MS0 predicts that the (010) surface of NbW2Mo (Immm) (4.5 Å film) (remark: doubtful: it includes the strain energy of another functional's geometry) has a specific surface energy of 3.12 J m-2. DFT-HSE06 predicts that orthorhombic BaSnZnSb2 (Cmc21) has a near-Fermi-level density of states (DOS, window half-width ≈ 0.4 eV) of 0.088 states/eV per atom. DFT (LDA) predicts that the Cd_Al defect (site 1 of 3) in tetragonal AgAl5 (P4/mmm) (sublattice concentration 1/20) has a near-Fermi-level density of states (DOS, window half-width ≈ 0.4 eV) of 0.388 states/eV per atom. HISS gives the monoclinic TiGeN2O (010) surface (Cc) (9.0 Å slab) a valence band maximum below the vacuum level of 6.49 eV. PBEsol+DMFT predicts that tetrataenite (NiFe) has a maximum dynamically screened moment of a d shell in the paramagnetic state of 2.077 Bohr magnetons and a maximum instantaneous local moment of a d shell of 2.498 Bohr magnetons. DFT-HSE06 gives rhombohedral AgNCO (R-3) a calculated widest gap in the density of states around E_F of 4.228 eV and a calculated HOMO-LUMO gap of 4.228 eV. DFT-r2SCAN predicts that trigonal ThPbI6 (P-31c) has a cell length a of 7.744 angstrom and a unit-cell parameter c of 14.27 angstrom. HSE12s predicts that tetragonal CoSn2 (I4/mcm) has a near-Fermi-level density of states (DOS, window half-width ≈ 0.4 eV) of 0.302 states/eV per atom. DFT-r2SCAN gives vanadium at the silicon position in monoclinic Cu2SiS3 (Cc) (sublattice concentration 1/6) a cell length a of 6.322 angstrom, a b of 11.11 angstrom, a unit-cell parameter c of 6.323 angstrom, an average distance from the dopant site to its 4 nearest neighbors of 2.265 angstrom and a relative variation of the volume per atom of 0.708 %. DFT-r2SCAN gives a neutral B-on-Al antisite (site 1 of 2) in InAl2B2As5 (P1) (30-atom cell, from the pure elements) a formation energy E_f of 1.78 eV. DFT-HSE06 predicts that C14 Laves phase Na2Ba (P63/mmc) has a near-Fermi-level density of states (DOS, window half-width ≈ 0.4 eV) of 0.709 states/eV per atom. DFT-r2SCAN gives the V_Br⁰ defect in a sheet of ZrSHBr (48-atom supercell) (remark: doubtful) a CBM depth below vacuum of 5.49 eV. optB86b-vdW predicts that the monoclinic Pd2NiAu3Sn6 (100) surface (C2/m) (10.8 Å slab) has an E_vac − E_F of 4.38 eV. DFT-PBEsol predicts that the Ga_Cd defect in orthorhombic Fr2CdSe2 (Ibam) (sublattice concentration 1/6) (remark: doubtful: the moment doesn't fit the electron count, so bands are partly filled on this k-mesh) has a net spin magnetic moment per cell of 0.810 Bohr magnetons and a maximum local spin moment of 0.163 Bohr magnetons. r2SCAN+rVV10 predicts that a sheet of GeBiSbTe4 (C2/m) (2 layers) has an electron band mass of 0.10 m0. DFT-r2SCAN gives rhombohedral Sr3SnGe2F18 (R32) a calculated bandgap of 6.77 eV. BEEF-vdW gives a sheet of AsP (R-3m) (3 layers) (remark: doubtful) an E_vac − E_F of 4.13 eV. PET-OMat-S (machine-learned potential) predicts that hexagonal Nb7C3N4 (P-6m2) has a formation energy from the elements of -0.78 eV per atom. r2SCAN+D4 gives the rhombohedral Ag2Cu2In (10-11) surface (R-3m) (10.0 Å slab) a near-Fermi-level density of states (DOS, window half-width ≈ 0.2 eV) of 0.279 states/eV per atom. DFT-PBEsol gives the Cu_Mo defect in D019 MoCo3 (doped with 25% copper) a near-Fermi-level density of states (DOS, window half-width ≈ 0.4 eV) of 1.134 states/eV per atom, a spin polarisation near the Fermi level of -28.10 %, a net spin magnetic moment per cell of 8.399 Bohr magnetons and a maximum local spin moment of 1.117 Bohr magnetons. HISS gives the monoclinic Pd3Au4Cu (010) surface (C2/m) (6.0 Å slab) an E_vac − E_F of 5.37 eV. DFT-PBEsol gives tetragonal Ti2Au3 (P4/nmm) a formation energy from the elements of -0.48 eV per atom. DFT-PBEsol predicts that the (001) surface of YAgS2 (P-421m) (4.1 Å film) has a CBM depth below vacuum of 3.57 eV. vdW-DF gives the Ge_Al defect in ScAlO3 perovskite (Pnma) (doped with 25% germanium) (remark: doubtful) a net spin magnetic moment per cell of 0.432 Bohr magnetons and a maximum local spin moment of 0.136 Bohr magnetons.